Relaxed structures from a DFT study of the reaction MoO2Br2* → MoOBr2* + O* on Si-terminated tetragonal MoSi2(112) precovered with 4.0 N(CH3)2 per nm²

They can include metastable forms and reference structures, such as a clean host or a free molecule. Learned potentials proposed many of the starting structures, and made any amorphous part.

A slab (C10H30Mo24N5Si60), relaxed in rev-vdW-DF2 with the first 48 atoms held:
129
Lattice="12.8556 0 0 -3.222 9.6417 0 0 0 25" pbc="T T F"
Si 3.178 3.18 6
Si 9.606 3.18 6
Si -0.039 6.394 6
Si 6.389 6.394 6
Si 3.172 9.608 6
Si 9.6 9.608 6
Si 5.609 2.397 6.673
Si 12.036 2.397 6.673
Si 2.392 5.611 6.673
Si 8.82 5.611 6.673
Si -0.825 8.825 6.673
Si 5.603 8.825 6.673
Mo 1.581 1.583 7.321
Mo 8.009 1.583 7.321
Mo 4.793 4.797 7.321
Mo 11.22 4.797 7.321
Mo 1.576 8.011 7.321
Mo 8.004 8.011 7.321
Si 3.982 0.769 7.968
Si 10.41 0.769 7.968
Si 0.765 3.983 7.968
Si 7.193 3.983 7.968
Si 3.977 7.197 7.968
Si 10.404 7.197 7.968
Si 3.196 3.199 8.641
Si 9.624 3.199 8.641
Si -0.02 6.413 8.641
Si 6.407 6.413 8.641
Si 3.191 9.627 8.641
Si 9.619 9.627 8.641
Mo 5.597 2.385 9.289
Mo 12.024 2.385 9.289
Mo 2.38 5.599 9.289
Mo 8.808 5.599 9.289
Mo -0.836 8.813 9.289
Mo 5.591 8.813 9.289
Si 1.57 1.571 9.937
Si 7.997 1.571 9.937
Si 4.781 4.785 9.937
Si 11.209 4.785 9.937
Si 1.564 7.999 9.937
Si 7.992 7.999 9.937
Si 4 0.787 10.609
Si 10.428 0.787 10.609
Si 0.784 4.001 10.609
Si 7.212 4.001 10.609
Si 3.995 7.215 10.609
Si 10.423 7.215 10.609
Mo 3.194 3.197 11.244
Mo 9.624 3.203 11.249
Mo -0.029 6.414 11.244
Mo 6.406 6.413 11.256
Mo 3.19 9.631 11.259
Mo 9.623 9.62 11.26
Si 8.828 5.619 11.841
Si 5.613 2.4 11.866
Si 12.051 2.394 11.874
Si 2.402 5.62 11.863
Si -0.812 8.828 11.869
Si 5.609 8.824 11.875
Si 7.997 1.587 12.748
Si 11.225 4.803 12.71
Si 7.986 8.03 12.749
Si 1.567 1.584 12.764
Si 4.775 4.79 12.766
Si 1.551 8 12.781
Mo 4.011 0.805 13.146
Mo 10.432 0.799 13.123
Mo 0.798 4.02 13.128
Mo 7.227 4.016 13.147
Mo 3.989 7.22 13.131
Mo -2.415 7.228 13.159
Si 3.121 3.187 13.823
Si 9.584 3.181 13.816
Si -0.068 6.387 13.831
Si 3.119 9.61 13.842
Si 6.313 6.439 13.851
Si 9.56 9.64 13.853
Si 8.742 5.761 14.277
Si 5.52 2.612 14.487
Si 11.926 2.664 14.481
Si 2.369 5.748 14.486
Si -0.849 8.984 14.491
Si 5.458 9.106 14.485
H 7.554 8.331 16.137
N 11.924 2.605 16.235
N 5.519 2.734 16.227
N 2.392 5.692 16.223
N -0.787 8.763 16.224
N 5.6 9.108 16.23
H 1.055 1.899 16.304
H 7.42 3.631 16.288
H 4.123 6.877 16.344
H 1.241 9.328 16.308
H 0.637 4.532 16.407
H 10.105 8.027 16.439
H 3.606 1.886 16.495
H 6.946 0.35 16.607
H 9.988 3.374 16.558
C 0.124 1.849 16.89
C -1.775 7.974 16.941
C 6.75 8.499 16.872
C 0.512 8.741 16.884
H -0.143 0.778 17.004
C 10.696 2.663 17.011
C 6.565 3.437 16.951
C 1.427 4.972 17.032
C 3.446 6.31 17
H -1.486 6.902 16.995
H 0.899 7.708 16.962
H 10.192 1.68 17.086
C 4.392 2.392 17.075
C 4.597 9.603 17.153
H 6.204 4.41 17.342
H 6.493 7.52 17.33
H 3.956 3.299 17.534
H 4.042 5.552 17.547
H 1.914 4.157 17.601
H 7.152 9.149 17.672
H 8.225 0.789 17.768
H 6.913 2.836 17.812
H 0.952 5.648 17.77
H 3.021 6.999 17.756
H 4.253 8.815 17.849
H 4.705 1.722 17.898
H 0.324 2.259 17.897
H 0.437 9.162 17.904
H 10.919 3.019 18.033
H -1.886 8.352 17.974
